Computed values

compound	case	functional	remark	result
amorphous SiO2 with 4.1 OH/nm²	benzaldehyde adsorbed, 1.45 nm² of surface per supercell	transition-state theory on ωB97M-V//r2SCAN+rVV10	not checked against measurements; one patch of a glass that a learned potential made; the slab has a lower form	k_B T² d ln k_des/dT for molecular desorption at 250 °C 1.20 eV; log10 k_des (k_des in s⁻¹) for desorption of the intact molecule at 150 °C 4.1; log10 k_des (k_des in s⁻¹) for desorption of the intact molecule at 250 °C 6.9; log10 k_des (k_des in s⁻¹) for desorption of the intact molecule at 350 °C 8.8; log10 k_des (k_des in s⁻¹) for desorption of the intact molecule at 450 °C 10.1
amorphous Si3N4 with 4.3 NH2 and 4.3 NH per 100 Å² of surface	trichloro(cyclopentadienyl)hafnium adsorbed on a full inhibitor layer of acetic acid (bound by AcOH + NH2* → C2H3O2* + NH3; 4.3 per nm²), 1.16 nm² of surface per supercell	transition-state theory on optB88-vdW//r2SCAN+rVV10	not checked against measurements; one patch of a glass that a learned potential made; the slab has a lower form; with estimated vibrations	k_B T² d ln k_des/dT for molecular desorption at 250 °C 1.02 eV; log10 k_des (k_des in s⁻¹) for desorption of the intact molecule at 150 °C 8.6; log10 k_des (k_des in s⁻¹) for desorption of the intact molecule at 250 °C 10.9; log10 k_des (k_des in s⁻¹) for desorption of the intact molecule at 350 °C 12.5
clean (110) facet of W	MoO2Cl2 adsorbed on a full inhibitor layer of butylphosphonic acid (bound by BuPO3H2 → PC4H10O3* + ½ H2; 5.4 per nm²), less one molecule per cell,, 1.48 nm² of surface per supercell	transition-state theory on optB88-vdW//r2SCAN+rVV10	not checked against measurements; it binds more strongly between the inhibitors; the adsorbed precursor is ionized, so this holds only at about one per cell; the reference layer relaxed to a lower form; with estimated vibrations	k_B T² d ln k_des/dT for molecular desorption at 400 °C 1.31 eV; log10 k_des (k_des in s⁻¹) for desorption of the intact molecule at 250 °C 3.8; log10 k_des (k_des in s⁻¹) for desorption of the intact molecule at 400 °C 6.6; log10 k_des (k_des in s⁻¹) for desorption of the intact molecule at 550 °C 8.4
amorphous Al2O3 with 7.2 OH/nm²	Mo(CO)6 adsorbed on a full inhibitor layer of acetylacetone (enol) (bound by Hacac + OH* → C5H7O2* + H2O; 3.6 per nm²), less one molecule per cell,, 1.11 nm² of surface per supercell	transition-state theory on HSE06-D3(BJ)//r2SCAN+rVV10	not checked against measurements; one patch of a glass that a learned potential made; the slab has a lower form; with estimated vibrations	k_B T² d ln k_des/dT for molecular desorption at 250 °C 0.42 eV; log10 k_des (k_des in s⁻¹) for desorption of the intact molecule at 150 °C 11.4; log10 k_des (k_des in s⁻¹) for desorption of the intact molecule at 250 °C 12.4; log10 k_des (k_des in s⁻¹) for desorption of the intact molecule at 350 °C 13.0